{"formula": "V4Ba3S13", "sg": "C2/c", "xc": "r²SCAN+rVV10 shifted to the HSE06 gap", "refractive index n at 53° from [100] (λ = 589 nm)": 3.10, "n (λ = 589 nm, E at 27° to c)": 3.27, "real part of the refractive index for E ∥ b at 589 nm": 3.38}
{"formula": "Mn3Sb(PO4)4", "sg": "Pm", "xc": "r²SCAN+U", "E_form [eV atom⁻¹]": -2.23}
{"formula": "C6H4BCl3N2Se", "sg": "C2/m", "xc": "r²SCAN with spin–orbit coupling", "r²SCAN bandgap including SOC [eV]": 1.72}
{"formula": "Mo2CoPt", "sg": "Pmm2", "xc": "r2SCAN meta-GGA", "partial DOS of Mo 4d states at EF per eV and Mo atom": 0.51, "partial DOS of Co 3d states at EF per eV and Co atom": 0.44, "partial DOS of Pt 5d states at EF per eV and Pt atom": 0.18}
{"formula": "Cr2Sr2O7", "sg": "P-1", "xc": "r²SCAN+U", "Js [T]": 0.15}
{"formula": "PtNiBa2", "sg": "R3m", "xc": "r²SCAN+rVV10", "elastic tensor component C11 [GPa]": 67.3, "elastic tensor component C12 [GPa]": 29.9, "elastic tensor component C13 [GPa]": 7.0, "elastic tensor component C33 [GPa]": 28.6, "elastic tensor component C44 [GPa]": 0.8, "elastic tensor component C14 [GPa]": 0.7}
{"formula": "Al4AuCu15", "sg": "P4/mmm", "xc": "r2SCAN meta-GGA", "L*": 84, "CIE a*": 14, "CIELAB b*": 15, "C* (CIELAB color)": 20}
{"formula": "PdYAs2", "sg": "P4/nmm", "xc": "r2SCAN meta-GGA", "centroid of the occupied As 4p PDOS (EF = 0) [eV]": -3.34}